First-principles data

| crystal | space group | case | method | remark | result |
|---|---|---|---|---|---|
| Mo2VSe6 | C2/m | - | rev-vdW-DF2 | - | density of electronic states g(E) within roughly 0.2 eV on either side of the Fermi level 0.413 states/eV per atom; near-E_F spin polarization 40.63 %; max. atomic spin moment m_s 0.389 μ_B |
| BaSrTiRuO6 | F-43m | +4.5% uniaxial strain along [111], other dimensions held | MS-PBEl | - | density of electronic states g(E) within roughly 0.2 eV on either side of the Fermi level 0.234 states/eV per atom; near-E_F spin polarization -99.92 %; max. atomic spin moment m_s 1.392 μ_B |
| CeNi2P2 | I4/mmm | -0.8% biaxial strain in the (100) plane | PBEsol | doubtful: the average over energy may be far from the value at the Fermi level itself, and can even change the other way | density of electronic states g(E) within roughly 0.2 eV on either side of the Fermi level 0.999 states/eV per atom |
| La2Pd2Au3 | C2/m | -1.5% biaxial strain in the (010) plane | PBEsol | - | density of electronic states g(E) within roughly 0.2 eV on either side of the Fermi level 0.431 states/eV per atom; strain energy per atom 3.231 meV per atom; average in-plane stress (tensile positive) -1.648 GPa |
| Sc4PtCo2Ga | R-3m | - | PBEsol | - | density of electronic states g(E) within roughly 0.2 eV on either side of the Fermi level 0.506 states/eV per atom; near-E_F spin polarization 11.51 %; Hill-averaged shear modulus G_H 50.51 GPa; Hill-averaged Young's modulus 132.7 GPa; elastic constant C11 192.2 GPa; elastic constant C12 87.05 GPa |
| Fe2RhCo2NiGa2 | P-4m2 | - | PBEsol | - | density of electronic states g(E) within roughly 0.2 eV on either side of the Fermi level 0.804 states/eV per atom; near-E_F spin polarization -46.46 %; Hill-averaged shear modulus G_H 50.40 GPa; Hill-averaged Young's modulus 139.5 GPa; elastic constant C11 325.5 GPa; elastic constant C12 78.62 GPa |
| SrCaN4 | C2 | at 8 GPa | optB88-vdW | - | density of electronic states g(E) within roughly 0.2 eV on either side of the Fermi level 0.412 states/eV per atom |
| HfPt2Se4Te2 | Cm | -1% biaxial strain in the (001) plane | LDA | - | density of electronic states g(E) within roughly 0.2 eV on either side of the Fermi level 0.217 states/eV per atom |
| orthorhombic Ti3Sn | - | -4.5% biaxial strain in the (001) plane | vdW-DF-cx | - | density of electronic states g(E) within roughly 0.2 eV on either side of the Fermi level 0.927 states/eV per atom; strain energy per atom 61.26 meV per atom; average in-plane stress (tensile positive) -13.57 GPa |
| Ba5Mg | P4/mmm | - | LDA | - | density of electronic states g(E) within roughly 0.2 eV on either side of the Fermi level 1.679 states/eV per atom |
| Ge3Si4 | R-3m | - | PBEsol | - | density of electronic states g(E) within roughly 0.2 eV on either side of the Fermi level 0.366 states/eV per atom |
| Sc2FeAlC | P4/mmm | at 9 GPa | HSE06 | - | density of electronic states g(E) within roughly 0.2 eV on either side of the Fermi level 0.302 states/eV per atom |
| Fe4CoMn3 | P4/mmm | - | PBEsol | doubtful | density of electronic states g(E) within roughly 0.2 eV on either side of the Fermi level 1.159 states/eV per atom; near-E_F spin polarization -17.59 %; max. atomic spin moment m_s 1.623 μ_B |
| Pd3Ag2Pb | Cmmm | - | PBEsol | - | density of electronic states g(E) within roughly 0.2 eV on either side of the Fermi level 0.276 states/eV per atom; Hill-averaged shear modulus G_H 45.09 GPa; Hill-averaged Young's modulus 122.3 GPa; ν_H 0.356; longitudinal acoustic velocity (polycrystalline average) 4.038 km/s; transverse wave speed c_T in a polycrystalline solid 1.908 km/s |
| Fe3Ni | Pm-3n | - | PBEsol | doubtful | density of electronic states g(E) within roughly 0.2 eV on either side of the Fermi level 1.082 states/eV per atom; near-E_F spin polarization -57.45 % |
| WRh2Al | P4/mmm | +2% biaxial strain in the (100) plane, other dimensions held | mTASK | - | density of electronic states g(E) within roughly 0.2 eV on either side of the Fermi level 0.274 states/eV per atom; average Fermi velocity 6.809 10⁵ m/s |
| FeGaIn | Pmmm | on the lattice of FeGaAl | r²SCAN | - | density of electronic states g(E) within roughly 0.2 eV on either side of the Fermi level 0.363 states/eV per atom; average Fermi velocity 6.309 10⁵ m/s; near-E_F spin polarization 12.59 %; max. atomic spin moment m_s 1.753 μ_B |
| In2S | P63/mmc | - | LDA | doubtful | density of electronic states g(E) within roughly 0.2 eV on either side of the Fermi level 0.353 states/eV per atom |
| NpPd2Si2 | I4/mmm | +3.6% biaxial strain in the (110) plane, other dimensions held | LDA | not the ground state | density of electronic states g(E) within roughly 0.2 eV on either side of the Fermi level 2.257 states/eV per atom; near-E_F spin polarization 69.13 %; max. atomic spin moment m_s 3.464 μ_B |
| PbGeSi | P-3m1 | +2.4% biaxial strain in the (0001) plane | HSE06 | - | density of electronic states g(E) within roughly 0.2 eV on either side of the Fermi level 0.416 states/eV per atom; average in-plane stress (tensile positive) -0.657 GPa |
| Rh6ZnPt | Cmmm | - | HSE03 | - | density of electronic states g(E) within roughly 0.2 eV on either side of the Fermi level 0.805 states/eV per atom |
| Pt3Cu3Al2 | Pmmm | - | HSE06 | - | density of electronic states g(E) within roughly 0.2 eV on either side of the Fermi level 0.183 states/eV per atom |
| Be2SnPbSb4 | I-4 | - | optPBE-vdW | - | density of electronic states g(E) within roughly 0.2 eV on either side of the Fermi level 0.107 states/eV per atom |
| Ag3HgSe2 | R32 | - | LDA | - | density of electronic states g(E) within roughly 0.2 eV on either side of the Fermi level 0.155 states/eV per atom |
| TaNi2 | Fd-3m | - | HSE06 | - | density of electronic states g(E) within roughly 0.2 eV on either side of the Fermi level 1.187 states/eV per atom; Hill-averaged shear modulus G_H 69.87 GPa; Hill-averaged Young's modulus 191.2 GPa; elastic constant C11 298.5 GPa; elastic constant C12 213.2 GPa; elastic constant C44 97.30 GPa |
| SnTe2 | P63mc | -2% biaxial strain in the (0001) plane | LDA | doubtful: it relaxed to a cell whose proportions differ from the given one's by over 8% | density of electronic states g(E) within roughly 0.2 eV on either side of the Fermi level 0.529 states/eV per atom; strain energy per atom 4.820 meV per atom; average in-plane stress (tensile positive) -1.290 GPa |
| Fe2Pd5Ni3 | C2/m | - | MVS | - | density of electronic states g(E) within roughly 0.2 eV on either side of the Fermi level 0.890 states/eV per atom; near-E_F spin polarization -71.56 %; max. atomic spin moment m_s 3.270 μ_B |
| Cu2Te | Cmcm | - | LDA | - | density of electronic states g(E) within roughly 0.2 eV on either side of the Fermi level 0.423 states/eV per atom |
| V2Cu3Ni3 | Pmmm | - | r²SCAN | - | density of electronic states g(E) within roughly 0.2 eV on either side of the Fermi level 0.833 states/eV per atom; near-E_F spin polarization 83.15 %; max. atomic spin moment m_s 1.690 μ_B |
| NiCuAl3 | Imm2 | - | M11-L | - | density of electronic states g(E) within roughly 0.2 eV on either side of the Fermi level 0.297 states/eV per atom |
| Ti3Ni3Si2Ge | P-6 | on the lattice of Ti3Pd3Si2Ge | LDA | - | density of electronic states g(E) within roughly 0.2 eV on either side of the Fermi level 0.715 states/eV per atom |
| AuSbO2 | R-3m | - | r2SCAN+D3(BJ) | - | density of electronic states g(E) within roughly 0.2 eV on either side of the Fermi level 0.954 states/eV per atom; average Fermi velocity 3.177 10⁵ m/s |